Simulation summary

Q: What does PET-OMat-S+D3(BJ) (machine-learned potential) give for HgBe3S3Se (P3m1, #156)?
A: The lowest zone-center optical phonon frequency (negative if imaginary) is 36.71 cm⁻¹.

Q: What does PET-OMAD-S (machine-learned potential) give for 2H-CuGaO2 ((0001) in-plane biaxial strain of -1%)?
A: The lowest zone-center optical phonon frequency (negative if imaginary) is 47.74 cm⁻¹.

Q: What does GFN1-xTB (tight binding) give for CuAu-ordered GaAlAs2 (P-4m2, #115)?
A: The lowest zone-center optical phonon frequency (negative if imaginary) is 57.05 cm⁻¹.

Q: What does PET-OMat-S (machine-learned potential) give for SnC5Si2 (Cm, #8)?
A: The lowest zone-center optical phonon frequency (negative if imaginary) is 178.0 cm⁻¹.

Q: What does LDA give for 1T-TiSe2 ((0001) in-plane biaxial strain of +1%)?
A: The lowest zone-center optical phonon frequency (negative if imaginary) is 143.2 cm⁻¹.

Task: estimate the SevenNet-l3i5 (machine-learned potential) result for YScGaN3 (P3m1, #156).
Answer: lowest zone-center optical phonon frequency (negative if imaginary) 92.19 cm⁻¹

Q: What does PBEsol give for LaIrP (I4_1md, #109) ((110) in-plane biaxial strain of -0.75%)?
A: The lowest zone-center optical phonon frequency (negative if imaginary) is 81.63 cm⁻¹.

Q: What does MACE-MPA-0 (machine-learned potential) give for TaNbC (P-3m1)?
A: The lowest zone-center optical phonon frequency (negative if imaginary) is 59.14 cm⁻¹.